Relaxed structures from a DFT study of these cases:
- a Si vacancy with added H near the interface of SiO2 on Si(001) (model 2)
- a Si vacancy near the interface of SiO2 on Si(001) (model 2)

They can include metastable forms and reference structures, such as a clean host or a free molecule. Learned potentials proposed many of the starting structures, and made any amorphous part.

A periodic cell (H6O84Si166, charge +1, net moment 1 μB), relaxed in r2SCAN:
256
Lattice="12.1738 0 0 0 12.1738 0 0.0833 -0.0539 29.9199" pbc="T T T"
H 12.117 8.175 0.075
Si 9.05 6.942 0.2
Si 7.007 10.742 0.563
Si 4.114 5.253 0.669
O 7.839 7.925 0.676
Si 0.914 0.407 0.847
O 8.592 5.563 0.919
H 3.503 1.228 1.139
Si 10.05 3.006 1.102
O 3.879 6.803 1.074
Si 11.145 7.749 1.099
Si 4.889 1.755 1.235
Si 0.018 4.094 1.225
O 2.024 11.42 1.171
Si 10.887 11.641 1.281
O 2.968 9.095 1.911
Si 7.303 8.832 1.956
Si 6.126 0.049 2.236
Si 8.717 4.588 2.235
Si 1.113 2.333 2.326
Si 4.721 3.757 2.38
Si 3.531 7.645 2.431
Si 9.901 1.15 2.504
Si 12.035 6.062 2.477
Si 10.974 9.647 2.483
Si 2.493 10.559 2.481
Si 5.574 7.994 3.532
Si 6.722 4.261 3.552
Si 9.015 9.18 3.645
Si 4.335 11.489 3.646
Si 7.91 0.653 3.663
Si 2.944 3.003 3.7
Si 1.78 6.67 3.717
Si 10.252 5.451 3.834
Si 11.624 1.808 3.904
Si 0.613 10.217 3.855
Si 6.112 6.114 4.918
Si 3.657 1.159 5.005
Si 7.281 2.464 5.022
Si 4.927 9.705 5.047
Si 2.37 4.834 5.07
Si 9.619 7.338 5.068
Si 8.474 10.983 5.051
Si 10.942 3.651 5.186
Si 1.208 8.421 5.19
Si 0.022 12.101 5.164
Si 4.271 5.467 6.33
Si 5.463 1.806 6.395
Si 7.835 6.691 6.434
Si 3.09 9.084 6.434
Si 6.691 10.342 6.447
Si 1.873 0.557 6.451
Si 9.081 3.028 6.46
Si 0.595 4.266 6.508
Si 11.485 7.872 6.454
Si 10.31 11.533 6.451
Si 4.856 3.648 7.745
Si 9.697 1.193 7.81
Si 1.224 2.397 7.8
Si 8.47 4.866 7.805
Si 12.126 6.079 7.85
Si 3.664 7.255 7.774
Si 7.261 8.508 7.814
Si 10.924 9.704 7.812
Si 2.47 10.911 7.809
Si 6.066 12.152 7.796
Si 11.555 1.782 9.149
Si 3.048 3.022 9.148
Si 0.614 10.303 9.141
Si 7.875 0.584 9.174
Si 6.649 4.25 9.168
Si 10.298 5.45 9.187
Si 1.824 6.693 9.154
Si 5.439 7.893 9.181
Si 9.1 9.093 9.166
Si 4.266 11.528 9.198
Si 3.654 1.195 10.535
Si 7.22 2.406 10.529
Si 10.92 3.602 10.513
Si 2.43 4.854 10.499
Si 6.059 6.086 10.546
Si 9.723 7.292 10.547
Si 1.232 8.509 10.549
Si 8.509 10.925 10.519
Si 12.172 12.117 10.503
Si 4.817 9.686 10.585
Si 9.07 2.962 11.846
Si 0.603 4.224 11.831
Si 1.837 0.508 11.863
Si 4.232 5.463 11.909
Si 7.888 6.716 11.897
Si 11.57 7.907 11.892
Si 6.667 10.362 11.864
Si 10.361 11.495 11.876
Si 5.409 1.854 11.974
Si 3.006 9.062 12.02
Si 1.225 2.361 13.122
Si 9.682 1.123 13.207
Si 8.446 4.809 13.154
Si 12.165 6.05 13.194
Si 7.322 8.599 13.242
Si 6.027 -0.022 13.259
Si 11.015 9.718 13.317
Si 4.762 3.705 13.371
Si 3.591 7.173 13.385
Si 2.415 10.915 13.37
Si 11.564 1.784 14.42
Si 10.293 5.397 14.435
Si 7.86 0.522 14.598
Si 6.698 4.279 14.648
Si 5.504 7.945 14.578
Si 2.858 3.041 14.67
Si 9.157 9.204 14.658
Si 4.26 11.574 14.708
Si 1.698 6.493 14.774
Si 0.619 10.299 14.807
Si 11.222 3.684 15.75
Si 9.562 7.173 15.765
Si 7.488 2.44 15.893
Si 6.58 6.302 15.904
Si 12.161 0.127 15.966
Si 3.687 1.288 15.999
Si 1.392 4.41 16.083
Si 4.876 9.718 16.056
Si 8.557 11.004 16.134
Si 1.207 8.341 16.153
O 8.092 6.74 16.464
Si 9.524 2.65 17.15
Si 11.503 7.214 17.14
Si 10.171 0.283 17.243
Si 5.64 1.93 17.244
Si 1.747 0.98 17.29
Si 3.336 8.489 17.359
Si 6.773 9.996 17.462
Si 4.968 6.712 17.573
O 3.998 5.465 17.958
Si 1.505 3.203 18.175
O 5.394 3.27 18.156
O 5.987 0.788 18.343
H 2.04 0.03 18.386
O 9.12 3.398 18.576
O 11.101 7.477 18.711
O 10.156 9.963 18.839
Si 4.266 4.144 18.869
O 3.06 8.717 18.971
O 2.883 3.372 19.07
Si 6.074 11.526 19.061
O 5.963 6.963 19.178
Si 7.085 8.375 19.235
O 0.307 3.478 19.268
Si 10.615 11.469 19.299
Si 10.168 8.505 19.531
O 8.626 7.946 19.556
O 4.636 11.147 19.697
O 12.164 11.502 19.82
Si 8.957 3.151 20.169
O 4.843 4.738 20.257
O 7.153 11.572 20.272
O 8.063 1.836 20.438
Si 2.919 8.341 20.539
H 6.526 8.945 20.48
Si 5.283 6.236 20.644
O 9.735 11.949 20.579
O 2.442 12.049 20.743
O 10.415 2.879 20.792
Si 12.017 3.016 20.766
O 1.386 7.95 20.847
O 8.259 4.408 20.923
O 3.998 7.16 20.931
O 10.9 8.748 20.942
Si 0.857 0.026 21.017
Si 8.266 0.326 20.991
Si 3.747 11.151 21.046
O 0.519 1.595 21.095
O 3.305 9.636 21.407
Si 12.166 8.054 21.689
O 6.421 6.055 21.766
O 0.225 4.056 21.933
O 11.645 6.553 21.895
Si 7.385 4.786 22.244
O 4.627 11.68 22.275
H 8.115 0.264 22.445
O 0.56 11.478 22.412
O 6.558 3.473 22.718
Si 12.035 5.33 22.856
O 0.229 8.923 23.028
O 8.289 5.247 23.504
Si 12.223 10.455 23.538
O 4.962 1.607 23.696
O 1.16 5.774 23.683
Si 4.619 0.039 23.8
O 10.669 10.813 23.799
O 10.851 5.155 23.922
Si 6.094 2.679 24.067
O 3.157 11.967 24.438
Si 9.439 4.786 24.574
O 9.501 3.181 24.749
O 5.717 11.465 24.701
O 7.3 1.878 24.803
O 8.189 10.64 24.789
O 5.587 6.372 24.934
O 6.282 8.912 24.944
O 0.944 10.634 24.879
O 3.213 5.25 25.027
O 5.463 3.771 25.058
Si 9.698 11.119 25.054
Si 1.623 5.406 25.178
O 9.618 0.557 25.273
Si 6.714 10.407 25.382
Si 8.783 1.93 25.467
Si 4.723 5.12 25.502
Si 2.385 11.043 25.512
O 0.952 3.976 25.591
Si 6.023 7.622 25.867
O 3.275 9.74 25.876
O 9.207 5.513 26.01
O 1.219 6.623 26.174
O 10.299 10.198 26.234
O 2.917 2.506 26.503
O 7.364 7.264 26.697
O 0.45 1.566 26.834
Si 1.375 2.921 26.758
O 4.825 7.921 26.908
O 2.17 11.798 26.923
O 8.698 2.241 27.047
O 6.67 10.52 27.014
O 4.735 5.17 27.116
H 3.607 2.588 27.17
Si 8.275 6.044 27.238
Si 3.702 9.013 27.272
O 11.993 8.505 27.497
Si 1.064 7.43 27.577
Si 11.117 9.884 27.581
Si 0.897 0.245 27.698
O 7.307 4.824 27.718
O 2.401 8.295 27.904
O 12.011 11.211 27.858
O 5.445 2.917 28.081
O 1.161 3.704 28.138
Si 5.779 4.512 28.145
O 5.5 0.294 28.277
O 4.392 10.059 28.313
Si 5.813 10.862 28.379
O 9.263 0.156 28.506
O 9.132 6.597 28.505
Si 8.849 1.722 28.558
O 0.908 6.279 28.725
O 9.994 9.796 28.77
Si 5.851 1.676 29.059
O 1.25 0.754 29.198
O 7.442 1.816 29.343
Si 1.311 4.794 29.3
O 9.864 2.647 29.41
O 5.498 5.124 29.607
Si 9.373 11.097 29.597
O 2.88 4.739 29.759

A periodic cell (H6O84Si166), relaxed in r2SCAN:
256
Lattice="12.1738 0 0 0 12.1738 0 0.0833 -0.0539 29.9199" pbc="T T T"
H 12.113 8.196 0.076
Si 9.052 6.962 0.216
Si 7.02 10.759 0.555
Si 4.09 5.252 0.668
O 7.837 7.942 0.685
Si 0.909 0.416 0.84
O 8.594 5.582 0.932
H 3.5 1.243 1.141
Si 10.029 3.018 1.101
O 3.856 6.806 1.064
Si 11.147 7.766 1.104
O 2.025 11.432 1.149
Si 4.888 1.767 1.227
Si 12.17 4.098 1.224
Si 10.889 11.648 1.289
O 2.968 9.11 1.893
Si 7.299 8.855 1.958
Si 6.126 0.065 2.226
Si 8.714 4.609 2.248
Si 1.109 2.347 2.315
Si 4.719 3.769 2.376
Si 3.523 7.658 2.418
Si 9.894 1.163 2.498
Si 12.034 6.074 2.47
Si 10.972 9.659 2.49
Si 2.494 10.574 2.463
Si 5.565 8.014 3.521
Si 6.715 4.285 3.553
Si 9.008 9.204 3.647
Si 4.331 11.509 3.626
Si 7.905 0.676 3.656
Si 2.938 3.021 3.69
Si 1.775 6.691 3.711
Si 10.253 5.482 3.838
Si 0.617 10.24 3.842
Si 11.62 1.832 3.892
Si 6.108 6.141 4.914
Si 3.656 1.179 4.987
Si 7.282 2.489 5.018
Si 4.912 9.729 5.029
Si 8.47 11.012 5.044
Si 2.37 4.856 5.06
Si 9.62 7.372 5.075
Si 0.028 12.126 5.145
Si 10.945 3.677 5.178
Si 1.201 8.447 5.178
Si 4.265 5.5 6.323
Si 1.875 0.586 6.433
Si 5.455 1.836 6.381
Si 7.831 6.722 6.43
Si 3.075 9.116 6.417
Si 6.673 10.378 6.422
Si 10.318 11.565 6.428
Si 9.085 3.057 6.452
Si 0.596 4.296 6.5
Si 11.486 7.923 6.461
Si 4.852 3.68 7.732
Si 6.051 0.01 7.78
Si 9.718 1.218 7.788
Si 1.233 2.424 7.784
Si 8.473 4.895 7.798
Si 12.125 6.117 7.835
Si 3.648 7.295 7.757
Si 7.248 8.556 7.788
Si 10.931 9.77 7.82
Si 2.46 10.943 7.794
Si 7.888 0.602 9.123
Si 11.574 1.809 9.138
Si 3.042 3.066 9.139
Si 1.81 6.746 9.146
Si 5.422 7.948 9.147
Si 9.083 9.155 9.133
Si 6.645 4.277 9.151
Si 10.305 5.49 9.176
Si 0.622 10.386 9.167
Si 4.244 11.562 9.184
Si 3.644 1.234 10.522
Si 7.254 2.407 10.474
Si 10.95 3.63 10.483
Si 2.416 4.905 10.483
Si 6.038 6.139 10.491
Si 9.699 7.356 10.491
Si 1.208 8.566 10.542
Si 8.5 10.974 10.508
Si 0.032 0.032 10.572
Si 4.801 9.729 10.573
Si 9.102 2.979 11.782
Si 0.591 4.304 11.837
Si 7.865 6.776 11.821
Si 5.457 1.805 11.895
Si 4.231 5.508 11.863
Si 11.508 8.001 11.855
Si 6.659 10.389 11.852
Si 10.35 11.546 11.876
Si 1.876 0.668 11.975
Si 2.982 9.118 12.008
Si 8.447 4.851 13.001
Si 12.057 6.142 13.13
Si 9.722 1.187 13.197
Si 4.915 3.695 13.195
Si 7.296 8.617 13.214
Si 1.331 2.607 13.29
Si 10.954 9.774 13.338
Si 6.018 12.142 13.288
Si 3.539 7.201 13.351
Si 2.42 10.987 13.392
Si 11.6 1.907 14.44
Si 10.161 5.484 14.372
Si 6.767 4.295 14.489
Si 5.484 7.934 14.523
Si 7.884 0.542 14.575
Si 3.221 3.264 14.708
Si 1.577 6.577 14.666
Si 9.088 9.207 14.69
Si 0.576 10.428 14.785
Si 4.259 11.526 14.8
Si 10.943 3.737 15.723
Si 7.45 2.476 15.798
Si 6.363 6.196 15.807
Si 9.355 7.153 15.818
Si 12.143 0.247 15.985
Si 3.729 1.368 16.019
Si 1.06 8.438 16.025
Si 4.846 9.53 16.141
Si 8.486 11.022 16.145
Si 0.485 5.186 16.398
O 7.861 6.674 16.45
Si 4.185 5.804 16.783
Si 11.461 7.168 17.026
Si 10.112 0.322 17.217
Si 5.687 2.002 17.219
Si 9.382 2.656 17.159
Si 3.17 8.071 17.203
Si 1.763 1.099 17.29
Si 6.757 9.965 17.537
O 1.37 4.518 17.602
O 5.548 3.353 18.12
H 2.085 0.074 18.31
O 6.176 0.854 18.252
Si 1.624 3.163 18.472
O 9.096 3.39 18.616
Si 4.371 4.349 18.619
O 11.312 7.421 18.648
O 10.498 9.963 18.725
O 3.049 8.224 18.841
Si 6.057 11.614 19.012
O 3.118 3.401 19.057
Si 10.652 11.505 19.242
Si 7.321 8.459 19.367
Si 10.435 8.517 19.447
O 6.363 7.136 19.479
O 8.895 8.028 19.482
O 4.542 11.436 19.566
O 0.559 3.17 19.687
O 12.163 11.742 19.811
O 4.878 5.034 19.987
Si 8.966 3.136 20.211
O 7.021 11.648 20.317
O 8.104 1.805 20.477
Si 2.997 8.244 20.463
O 9.651 11.795 20.492
Si 5.463 6.389 20.619
H 7.007 9.236 20.586
O 2.398 0.07 20.808
O 10.421 2.864 20.836
O 11.151 8.747 20.872
Si 3.679 11.261 20.916
Si 8.247 0.277 20.981
O 8.281 4.384 20.982
O 4.205 7.325 21.047
O 1.534 7.788 20.985
O 3.19 9.737 21.019
Si 0.818 0.005 21.139
Si 12.002 2.868 21.09
O 0.308 1.44 21.652
Si 0.097 7.941 21.719
O 6.373 5.942 21.889
O 11.651 6.46 21.863
O 0.151 3.946 22.228
O 4.562 11.582 22.226
Si 7.366 4.719 22.287
O 0.64 11.116 22.319
H 8.177 0.185 22.441
O 6.583 3.357 22.706
Si 11.993 5.336 22.956
O 0.193 8.717 23.146
O 8.244 5.156 23.581
Si 12.228 10.281 23.551
O 4.975 1.518 23.684
O 1.131 5.837 23.736
Si 4.611 12.127 23.74
O 10.697 10.751 23.795
O 10.805 5.262 24.028
Si 6.101 2.601 24.057
O 3.159 11.915 24.429
Si 9.416 4.763 24.635
O 5.712 11.373 24.634
O 7.318 1.826 24.809
O 9.544 3.153 24.79
O 8.198 10.595 24.783
O 0.941 10.566 24.888
O 5.457 3.703 25.031
O 3.209 5.183 25.027
O 5.582 6.317 24.952
O 6.288 8.853 24.96
Si 9.71 11.076 25.038
Si 1.633 5.421 25.2
O 9.636 0.514 25.263
Si 6.717 10.357 25.361
Si 8.801 1.891 25.467
Si 4.723 5.049 25.496
Si 2.369 11.018 25.507
O 0.903 4.021 25.62
Si 6.003 7.568 25.882
O 3.252 9.736 25.936
O 9.182 5.476 26.074
O 1.297 6.641 26.213
O 10.298 10.162 26.233
O 2.839 2.518 26.432
H 3.179 1.658 26.689
Si 1.3 2.915 26.74
O 7.333 7.238 26.74
O 0.364 1.565 26.851
O 4.793 7.885 26.909
O 2.153 11.878 26.871
O 8.689 2.195 27.049
O 6.657 10.52 26.992
O 4.749 5.125 27.108
Si 8.262 6.034 27.286
Si 3.699 8.987 27.312
O 11.993 8.478 27.505
Si 1.077 7.423 27.613
Si 11.115 9.852 27.579
Si 0.855 0.244 27.688
O 7.318 4.816 27.792
O 12.032 11.166 27.842
O 2.397 8.3 27.979
O 5.528 2.891 28.083
O 1.136 3.68 28.14
Si 5.779 4.484 28.156
O 5.459 0.274 28.271
O 4.413 10.025 28.342
Si 5.821 10.853 28.372
O 9.337 0.142 28.5
O 9.138 6.62 28.525
Si 8.856 1.691 28.56
O 0.888 6.262 28.741
O 10.004 9.779 28.779
Si 5.858 1.647 29.055
O 1.229 0.748 29.183
Si 1.29 4.771 29.3
O 7.454 1.692 29.359
O 9.831 2.662 29.41
O 5.466 5.115 29.606
Si 9.394 11.09 29.599
O 2.853 4.727 29.773

A periodic cell (H6O84Si166, charge -2), relaxed in r2SCAN:
256
Lattice="12.1738 0 0 0 12.1738 0 0.0833 -0.0539 29.9199" pbc="T T T"
H 12.094 8.188 0.073
Si 9.045 6.959 0.216
Si 7.009 10.753 0.564
Si 4.079 5.24 0.67
O 7.824 7.932 0.682
Si 0.899 0.408 0.843
O 8.589 5.568 0.911
H 3.492 1.238 1.11
Si 10.024 3.006 1.103
O 3.83 6.794 1.057
Si 11.138 7.757 1.11
O 2.014 11.421 1.146
Si 4.878 1.763 1.226
Si 12.164 4.089 1.233
Si 10.879 11.639 1.29
O 2.954 9.099 1.884
Si 7.287 8.842 1.963
Si 6.111 0.059 2.231
Si 8.701 4.596 2.234
Si 1.1 2.334 2.321
Si 4.704 3.76 2.381
Si 3.509 7.648 2.417
Si 9.882 1.152 2.499
Si 12.025 6.065 2.475
Si 10.961 9.651 2.492
Si 2.482 10.562 2.465
Si 6.706 4.277 3.548
Si 5.551 8.002 3.517
Si 8.996 9.192 3.646
Si 4.316 11.497 3.632
Si 7.892 0.666 3.659
Si 2.927 3.009 3.698
Si 1.766 6.68 3.715
Si 10.235 5.462 3.829
Si 0.607 10.229 3.845
Si 11.608 1.816 3.897
Si 6.094 6.13 4.913
Si 3.643 1.167 4.997
Si 7.268 2.482 5.017
Si 4.905 9.715 5.032
Si 8.456 11 5.044
Si 2.356 4.844 5.067
Si 9.6 7.349 5.063
Si 10.931 3.664 5.178
Si 1.189 8.434 5.183
Si 0.015 12.111 5.152
Si 4.253 5.485 6.327
Si 1.86 0.573 6.444
Si 5.446 1.827 6.386
Si 7.817 6.709 6.429
Si 11.466 7.892 6.447
Si 3.067 9.102 6.42
Si 6.666 10.361 6.429
Si 10.301 11.55 6.43
Si 9.071 3.046 6.453
Si 0.58 4.281 6.504
Si 4.839 3.668 7.741
Si 6.046 -0.002 7.78
Si 9.701 1.207 7.79
Si 1.216 2.413 7.795
Si 8.458 4.885 7.799
Si 12.11 6.101 7.84
Si 3.637 7.28 7.763
Si 7.238 8.536 7.799
Si 10.904 9.729 7.798
Si 2.45 10.927 7.798
Si 7.875 0.597 9.133
Si 11.55 1.8 9.146
Si 3.03 3.053 9.149
Si 9.076 9.127 9.148
Si 0.588 10.334 9.129
Si 6.636 4.267 9.158
Si 10.287 5.479 9.18
Si 1.8 6.724 9.152
Si 5.412 7.927 9.158
Si 4.242 11.556 9.184
Si 3.64 1.219 10.527
Si 7.226 2.399 10.489
Si 10.925 3.631 10.5
Si 2.408 4.892 10.5
Si 6.027 6.119 10.508
Si 9.698 7.332 10.525
Si 1.196 8.549 10.538
Si 8.487 10.957 10.508
Si 12.177 12.143 10.511
Si 4.792 9.719 10.57
Si 9.066 2.989 11.804
Si 0.58 4.273 11.845
Si 7.849 6.762 11.849
Si 1.827 0.582 11.887
Si 5.429 1.847 11.932
Si 4.231 5.475 11.89
Si 11.529 7.958 11.886
Si 6.647 10.384 11.854
Si 10.344 11.524 11.865
Si 2.976 9.095 11.996
Si 8.384 4.84 13.068
Si 9.709 1.173 13.184
Si 1.319 2.474 13.167
Si 12.126 6.12 13.198
Si 7.284 8.62 13.23
Si 5.997 -0.022 13.272
Si 4.79 3.669 13.293
Si 3.576 7.205 13.347
Si 10.972 9.765 13.338
Si 2.423 10.967 13.364
Si 11.599 1.888 14.39
Si 10.165 5.483 14.367
Si 7.871 0.551 14.554
Si 6.674 4.332 14.58
Si 5.485 7.927 14.56
Si 2.935 3.3 14.673
Si 1.715 6.546 14.744
Si 9.101 9.21 14.677
Si 0.601 10.411 14.789
Si 4.251 11.547 14.784
Si 10.986 3.735 15.687
Si 7.439 2.467 15.809
Si 9.405 7.171 15.82
Si 3.676 1.414 15.87
Si 6.368 6.26 15.936
Si 12.17 0.26 15.962
Si 1.161 8.454 16.053
Si 4.851 9.587 16.121
Si 8.502 11.043 16.119
Si 0.547 5.173 16.372
O 7.929 6.72 16.488
Si 4.21 6.081 16.858
Si 11.535 7.18 16.989
Si 5.59 2.039 17.148
Si 9.406 2.673 17.122
Si 10.133 0.34 17.178
Si 1.806 1.123 17.258
Si 3.259 8.213 17.328
Si 6.764 10.032 17.51
O 1.301 4.557 17.683
O 5.516 3.46 17.942
H 2.095 0.094 18.289
O 5.888 0.929 18.305
Si 1.684 3.187 18.465
Si 4.4 4.479 18.542
O 9.151 3.418 18.594
O 11.36 7.409 18.628
O 10.598 9.971 18.687
O 3.013 8.543 18.944
O 3.173 3.498 19.023
Si 5.983 11.651 18.984
Si 10.666 11.519 19.195
O 8.942 8.076 19.429
Si 7.372 8.54 19.35
Si 10.492 8.524 19.398
O 6.431 7.221 19.544
O 4.527 11.276 19.614
O 0.679 3.112 19.744
O 12.154 11.797 19.815
O 5.022 5.014 19.955
Si 9.024 3.158 20.182
O 6.969 11.741 20.277
O 8.164 1.828 20.449
O 9.62 11.751 20.43
Si 3.019 8.299 20.535
Si 5.509 6.399 20.594
H 7.127 9.339 20.572
O 2.405 0.025 20.84
O 10.48 2.889 20.815
Si 8.246 0.288 20.922
O 11.173 8.739 20.851
O 8.327 4.386 20.988
O 4.207 7.29 21.004
O 1.561 7.792 21.039
Si 3.694 11.225 20.983
Si 0.818 0.002 21.144
Si 12.056 2.854 21.104
O 3.239 9.713 21.288
O 0.322 1.425 21.712
Si 0.101 7.935 21.713
O 6.397 5.952 21.897
O 11.662 6.449 21.859
O 4.606 11.677 22.242
O 0.176 3.933 22.26
Si 7.383 4.72 22.267
O 0.612 11.088 22.303
H 8.187 0.186 22.386
O 6.595 3.357 22.698
Si 12.006 5.332 22.955
O 0.154 8.697 23.158
Si 12.212 10.266 23.54
O 8.25 5.139 23.586
O 1.136 5.842 23.749
Si 4.614 -0.004 23.765
O 4.959 1.566 23.762
O 10.686 10.75 23.8
O 10.816 5.271 24.032
Si 6.123 2.63 24.062
O 3.154 11.923 24.431
Si 9.428 4.765 24.632
O 5.704 11.411 24.674
O 7.34 1.841 24.803
O 9.575 3.157 24.809
O 8.189 10.616 24.798
O 0.934 10.56 24.876
O 5.517 3.751 25.044
O 3.213 5.154 25.035
O 5.551 6.359 24.95
O 6.275 8.882 24.969
Si 9.709 11.079 25.043
Si 1.639 5.412 25.204
O 9.65 0.517 25.276
Si 6.709 10.382 25.378
Si 8.817 1.897 25.47
Si 4.733 5.069 25.498
Si 2.359 11.014 25.496
O 0.905 4.012 25.622
Si 5.996 7.594 25.887
O 3.243 9.735 25.935
O 9.186 5.481 26.073
O 1.315 6.629 26.227
O 10.291 10.154 26.234
O 2.833 2.509 26.474
H 3.146 1.623 26.671
O 7.334 7.244 26.725
Si 1.289 2.91 26.75
O 0.355 1.559 26.852
O 4.801 7.909 26.933
O 2.141 11.872 26.864
O 6.658 10.522 27.011
O 8.691 2.194 27.052
O 4.756 5.146 27.11
Si 8.263 6.044 27.28
Si 3.692 9.003 27.319
O 11.992 8.47 27.502
Si 1.079 7.419 27.62
Si 11.108 9.843 27.58
Si 0.847 0.237 27.689
O 7.318 4.83 27.795
O 12.026 11.158 27.839
O 2.394 8.307 27.984
O 5.533 2.902 28.082
O 1.104 3.683 28.141
Si 5.78 4.495 28.16
O 5.464 0.286 28.27
O 4.396 10.053 28.343
Si 5.816 10.864 28.386
O 9.32 0.131 28.495
O 9.136 6.634 28.518
Si 8.856 1.684 28.561
O 0.891 6.261 28.75
O 9.996 9.771 28.777
Si 5.858 1.658 29.06
O 1.223 0.738 29.181
Si 1.282 4.764 29.31
O 7.456 1.704 29.361
O 9.844 2.644 29.406
O 5.461 5.118 29.61
Si 9.384 11.081 29.603
O 2.853 4.708 29.756
